Calculated properties

Formula & Case & Functional & Highest filled level relative to the vacuum (on the atom's side) [eV] & Lowest empty level relative to the vacuum (on the atom's side) [eV] \\
\hline
one W atom on free-standing monolayer h-BN with a six-atom hole (one ring) whose 6 rim atoms each carry one H & adsorption site, 72-atom periodic sheet & HSE06+rVV10 on r²SCAN+rVV10 geometries & -4.84 & -2.48 \\
one Mo atom on free-standing monolayer 1H-MoS2 with two S vacancies, one in each face and as close as they can be & where it lands, in a periodic sheet of 79 atoms & r²SCAN+rVV10 & -5.34 & -4.54 \\
one Rh atom on an ideal, vacancy-free GaSe ML membrane (freestanding) & adsorption site, 64-atom periodic sheet & r²SCAN+rVV10 & -5.56 & -4.41 \\
one Ag atom on free-standing monolayer 1H-MoS2 with one S vacancy in the upper face & where it lands from above, in a periodic sheet of 80 atoms & HSE06+rVV10 on r²SCAN+rVV10 geometries & -5.44 & -4.53 \\
one Ru atom on free-standing pristine monolayer 1H-MoS2, at 4% biaxial tension & where it lands, in a periodic sheet of 81 atoms & r²SCAN+rVV10 & -5.29 & -4.73 \\
one K atom on free-standing monolayer 1H-MoSe2 with one Se vacancy in the upper face & where it lands from above, in a periodic sheet of 80 atoms & HSE06+rVV10 on r²SCAN+rVV10 geometries & -4.84 & -3.58 \\
one Zn atom on suspended single-layer 1T-PtS$_2$ with a closest-spaced pair of V_S, one per face & adsorption site, 46-atom periodic sheet & r²SCAN+rVV10 & -5.76 & -5.02 \\
single Sn atom on freestanding 1H-WS$_2$ monolayer with two adjacent S vacancies in the top S layer & at its adsorption site for approach from above, sheet supercell of 79 atoms & r²SCAN+rVV10 & -5.39 & -4.89 \\